DFT results

* Na2MgSnSi4O12 [P2/c]: DFT (r2SCAN) magnetic moment per atom 0.00 μB/atom
* Ni5TaTe2 [I4/mmm]: r²SCAN+D4 average volume per atom 16.4 Å³/atom
* O14Ru4Tl3 [C2]: DFT (r2SCAN) mass density 7.82 g/cm^3, decomposition energy ΔEd (compound minus competing phases) 7 meV/atom, cohesive energy 4.37 eV/atom, total DOS at the Fermi energy 0.19 per eV per atom
* Co8Ir15Zn9 [P-6m2]: DFT (r2SCAN) E_f -0.10 eV/atom
* Ge3Li2NaS5Se [P-1]: hybrid DFT (HSE06) E_f -0.78 eV/atom
* As2MgO6 [P-31m]: r²SCAN+rVV10 modulus of elasticity in shear 95 GPa, modulus of elasticity 236 GPa
* GeP2Zn [P-42c], neutral missing zinc atom (V_{Zn}), at the Zn-rich extreme: DFT (r2SCAN) defect formation energy 3.00 eV
* KMg3In5Te12 [P1]: r²SCAN+rVV10 average volume per atom 36.5 Å³/atom
* NaAg3Ru2(SO4)6 [P-1]: r²SCAN+U average volume per atom 13.0 Å³/atom
* GaLaO6SrZr [Pc]: DFT (r2SCAN) mass density 6.26 g/cm^3, cohesive energy 6.38 eV/atom
* PtRhSb2 [Pmma]: OFR2 magnetic moment per atom 0.00 μB/atom
* GeI4Zn [Cmcm]: DFT (r2SCAN) modulus of elasticity in shear 11 GPa, modulus of elasticity 27 GPa
* Sr2AgP [R-3m]: DFT (r2SCAN) average volume per atom 33.0 Å³/atom
* Be3N3Sc [P63/mmc]: DFT (r2SCAN) decomposition energy ΔEd (compound minus competing phases) 81 meV/atom
* Mo2FeAl3 [R-3m]: DFT (r2SCAN) current spin polarization P (majority minus minority) -10 %, smallest unscreened plasma frequency for any polarisation direction 3.27 eV, free-carrier plasma frequency along the direction where it is highest 3.87 eV, ρ0λ 14.1 10⁻¹⁶ Ω m², ρλ along the best axis 12.9 10⁻¹⁶ Ω m², ρλ along the worst axis 17.1 10⁻¹⁶ Ω m²
* AlCsO4RbTl [I-4]: hybrid DFT (HSE06) computed electronic band gap 3.32 eV